When NaCd2InTe4 (sodium cadmium indium telluride) (space group I-4) is calculated with HSE06, the theoretical E_gap is 1.60 eV.
When MnO2 (space group I4/m) is calculated with r2SCANh, the theoretical E_gap is 2.61 eV. In the lab, it shows a band gap of 1.3 eV (α).